Y8Sn3SbTe4 (R-3m) by r²SCAN+rVV10 → mean ε2 over 800–2500 nm (interband only, no Drude term) 8.5